First-principles data

Within GAM, VMoB2 in Cc (remark: doubtful: it includes the strain energy of another functional's geometry) is found to have a formation energy of -0.9 eV/atom.

Within LDA, Rh2Al3 in P-3m1 (remark: doubtful: it includes the strain energy of another functional's geometry) is found to have a formation energy of -0.8 eV/atom.

WRu3IrSi5 in P4mm was studied in OFR2 (remark: doubtful: it includes the strain energy of another functional's geometry), where its formation energy equals -0.4 eV/atom.

Within SevenNet-0 (machine-learned potential), rhombohedral CsPbF₃ (cesium lead fluoride) in R3c (remark: doubtful) is found to have a formation energy of -2.5 eV/atom.

orthorhombic CuCd₂GaS₄ in Pmn2₁ was studied in r²SCAN, where its formation energy equals -0.7 eV/atom.

hexagonal Ag₄SrCS in P6̄m2 was studied in MACE-MPA-0 (machine-learned potential), where its formation energy equals 0.5 eV/atom.

cubic K₂NaUI₆ in Fm3̄m was studied in SevenNet-0 (machine-learned potential), where its formation energy equals -1.3 eV/atom.

LiBaAgHfS4 in P-42c was studied in optB88-vdW (remark: doubtful: it includes the strain energy of another functional's geometry), where its formation energy equals -1.7 eV/atom.

Within r²SCAN+rVV10, LuAlTa2N4O2 in Fmm2 (remark: doubtful: it includes the strain energy of another functional's geometry) is found to have a formation energy of -1.7 eV/atom.

Within HSE06+D3(BJ), triclinic C₁₈H₁₄O₂S₂ in P1̄ (remark: doubtful: it includes the strain energy of another functional's geometry) is found to have a formation energy of 0.0 eV/atom.

tetragonal CaRuO₄ in I4₁/amd was studied in HSE, where its formation energy equals -1.6 eV/atom.

Within MACE-MPA-0 (machine-learned potential), tetragonal MgVIr₄Ga₂ in P4/mmm is found to have a formation energy of -0.5 eV/atom.

Within HSE, monoclinic Au₃Ag₇ in C2/m is found to have a formation energy of 0.0 eV/atom.

Within LDA, tetragonal Zn₄NiAgGa₂ in P4/mmm (remark: doubtful: it includes the strain energy of another functional's geometry) is found to have a formation energy of 0.0 eV/atom.

Within r²SCAN, Y3Rh2Au in P4/mmm (remark: doubtful: it includes the strain energy of another functional's geometry) is found to have a formation energy of -0.9 eV/atom.

Within GGA-PBEsol, Ag4Ni5 in I4/mmm is found to have a formation energy of 0.1 eV/atom.